We ran HSE06+BSE on BCd2FO3 [R-3c] and found that its binding energy of the lowest direct exciton is 1.242 eV, its energy of the lowest bright exciton is 3.288 eV and its refractive index at 589 nm with excitons is 1.632. We ran vdW-DF3-opt2 on Br2GeI2Rb2 [I4/mmm] and found that its elastic Debye temperature is 131.2 K. We ran DFT (PBEsol) on Mg2Se2TeZn [I-4m2] (applied [100]–[001] shear of +2.25%) and found that its theoretical band gap is 1.52 eV. When SnH7N3O3 [P21/c] is calculated with TM, the hole mass (harmonic mean over directions) is 3.394 m_e. We ran N12 on SrCoPdO6 [P312] (on the lattice of SrRhPdO6) and found that its theoretical band gap is 0.00 eV. We ran HSE06 hybrid DFT on Fe3B (iron boride) [I-42m] (-3% (001) biaxial strain) and found that its theoretical band gap is 0.00 eV. We ran rev-vdW-DF2 on BrLiO2 [P4_2/ncm] and found that its volume is 14.1 Å³ per atom. When AlAsGa2In2P4 [Cm] (under uniaxial strain of +2.4% in the [100] direction, other dimensions fixed) is calculated with PET-OMat-S (machine-learned potential), the energy relative to the unstrained cell is 5.294 meV/atom and the uniaxial stress, positive in tension is 2.945 GPa. When HfFe4Al8 [I4/mmm] is calculated with HSE06 hybrid DFT, the net magnetic moment is 0.62 μB per atom. We ran r2SCAN meta-GGA on MgScTi4Ni6 intermetallic [I4/mmm] ([110] axis strained uniaxially by -0.8%) and found that its lattice constant a is 4.267 Å, its lattice constant c is 18.43 Å, its density is 6.066 g/cm³, its mean distance to the nearest neighbour is 2.548 Å, its shortest distance from Ni to its first shell of neighbours is 2.461 Å and its longest distance from Ni to its first shell of neighbours is 3.036 Å. We ran SCAN+rVV10 on GdVO4 (gadolinium vanadium oxide) [P4/nbm] and found that its largest spin moment on one atom is 6.827 μB. We ran r2SCAN meta-GGA on YCuO3 (yttrium copper oxide) [R-3c] and found that its lattice constant a is 5.426 Å, its lattice constant c is 12.52 Å, its density is 6.254 g/cm³ and its mean distance to the nearest neighbour is 2.001 Å. We ran PET-OMat-S (machine-learned potential) on Mn2Rh4NiPd [Cmmm] and found that its shear modulus (Hill average) is 96.36 GPa, its Young's modulus (Hill average) is 243.7 GPa, its Poisson's ratio (Hill average) is 0.264, its longitudinal speed of sound in a polycrystal is 5.352 km/s, its transverse speed of sound in a polycrystal is 3.029 km/s and its elastic Debye temperature is 420.5 K. We ran PET-OMat-S (machine-learned potential) on Al2Ba2InS8V [P-42m] and found that its elastic constant C44 is 13.38 GPa, its Poisson's ratio (Hill average) is 0.270, its longitudinal speed of sound in a polycrystal is 3.960 km/s, its transverse speed of sound in a polycrystal is 2.224 km/s and its elastic Debye temperature is 243.2 K. We ran PET-OMAD-S (machine-learned potential) on Bi2GeTe4 [R-3m] (remark: doubtful: it includes the strain energy of another functional's geometry) and found that its formation energy is -0.19 eV per atom. As measured, Bi2GeTe4 (R-3m) has a formation enthalpy of -149.8 kJ/mol, or -0.2218 eV/atom (298 K, EMF). We ran HSE06 hybrid DFT on C3In6N2 [R-3m] and found that its density of states within about 0.4 eV of the Fermi level is 0.060 states/eV per atom.